Calculated properties

According to r2SCAN with HSE06 band edges, a vanadium self-interstitial in scheelite VScO₄ (remark: further charges may be stable) has a unpaired electrons (charge +5) of 0.00, a unpaired electrons (charge +3) of 2, a unpaired electrons (charge +2) of 1 and a unpaired electrons (charge +1) of 2. At the r2SCAN with HSE06 band edges level, a lithium-on-magnesium substitution in MgBa₂Si₂O₇ [P4̄2₁m, tetragonal] (remark: further charges may be stable) shows a unpaired electrons (charge 0) of 1 and a unpaired electrons (charge -1) of 0.00. At the r2SCAN with HSE06 band edges level, a chlorine-on-oxygen substitution in Ga₆Ca₅O₁₄ [Cmc2₁, orthorhombic] (8b site (0.16, 0.15, 0.91)) shows a unpaired electrons (charge +1) of 0.00, a unpaired electrons (charge 0) of 1 and a unpaired electrons (charge -1) of 0.00. According to r2SCAN with HSE06 band edges, a cerium-on-palladium substitution in Pd₃Nb₂Se₈ [Pbam, orthorhombic] (Wyckoff position 4g (0.14, 0.28, 0)) (remark: further charges may be stable) has a unpaired electrons (charge +2) of 0.00, a unpaired electrons (charge +1) of 1 and a unpaired electrons (charge 0) of 2. At the r2SCAN+rVV10 with HSE06 band edges level, a vanadium-on-magnesium substitution in Cd₃MgS₄ [P4̄3m, cubic] shows a unpaired electrons (charge +2) of 1, a unpaired electrons (charge +1) of 2 and a unpaired electrons (charge 0) of 3. At the r2SCAN with HSE06 band edges level, a vanadium-on-scandium substitution in ScInB₂O₆ [R3̄, rhombohedral] (remark: further charges may be stable) shows a unpaired electrons (charge +2) of 0.00, a unpaired electrons (charge +1) of 1, a unpaired electrons (charge 0) of 2 and a unpaired electrons (charge -1) of 3. According to r2SCAN with HSE06 band edges, an oxygen vacancy in GaScCu₂O₄ [P3̄m1, trigonal] (2d (1/3, 2/3, z) with z = 0.42) (remark: further charges may be stable) has a unpaired electrons (charge +2) of 0.00, a unpaired electrons (charge +1) of 1 and a unpaired electrons (charge 0) of 0.00. According to r2SCAN with HSE06 band edges, a gallium-on-lithium substitution in ferroelectric NbLiO₃ [R3c, rhombohedral] (remark: further charges may be stable) has a unpaired electrons (charge +2) of 0.00 and a unpaired electrons (charge +1) of 1. At the r2SCAN with HSE06 band edges level, a copper-on-zirconium substitution in ZrO₂ [P4₂/nmc, tetragonal] (remark: further charges may be stable) shows a unpaired electrons (charge +3) of 2, a unpaired electrons (charge +2) of 1, a unpaired electrons (charge +1) of 0.00, a unpaired electrons (charge -2) of 1 and a unpaired electrons (charge -3) of 0.00. At the r2SCAN with HSE06 band edges level, a fluorine-on-oxygen substitution in Pb₃Li₁₄Rb₂O₁₄ [Immm, orthorhombic] (Wyck. pos. 8m, x/a = 0.29, y/b = 0, z/c = 0.25) (remark: further charges may be stable) shows a unpaired electrons (charge +1) of 0.00 and a unpaired electrons (charge 0) of 1. At the r2SCAN+rVV10 with HSE06 band edges level, a scandium self-interstitial in ScPSe₃S [P1̄, triclinic] shows a unpaired electrons (charge +3) of 0.00, a unpaired electrons (charge +2) of 1 and a unpaired electrons (charge +1) of 0.00. According to r2SCAN+rVV10 with HSE06 band edges, Nb on Te's site in PtTeSe4 [C2/m] has a unpaired electrons (charge +1) of 0.00 and a unpaired electrons (charge -1) of 2.